Computed values

When Pt<sub>2</sub>Cd<sub>2</sub>SSe<sub>3</sub> (No. 160) is calculated with PBEsol, the formation energy is -0.25 eV/atom.
When Pt2Si (Fm-3m) is calculated with vdW-DF3-opt1, the formation energy is -0.68 eV/atom. Measurements on Pt2Si (I4/mmm) find a formation enthalpy of -213 kJ/mol (298 K).
When Y3In (P4/mmm) is calculated with LDA, the formation energy is -0.29 eV/atom.
When Sc<sub>2</sub>SiGeTe<sub>6</sub> (No. 146) is calculated with r2SCAN+rVV10 (remark: doubtful: it includes the strain energy of another functional's geometry), the formation energy is -0.79 eV/atom.
We ran HSE06 on LiPbIrH<sub>6</sub> (No. 216) and found that its formation energy is -0.20 eV/atom.
When TiTa<sub>2</sub>NbC<sub>2</sub> (No. 6) is calculated with LDA (remark: doubtful: it includes the strain energy of another functional's geometry), the formation energy is -0.61 eV/atom.
When TiV3C4 (Pm-3m) is calculated with PET-OMAD-S (machine-learned potential), the formation energy is -0.63 eV/atom.
When Hf<sub>5</sub>Ta<sub>3</sub>V<sub>4</sub> (No. 107) is calculated with LAK (remark: doubtful: it includes the strain energy of another functional's geometry), the formation energy is 0.15 eV/atom.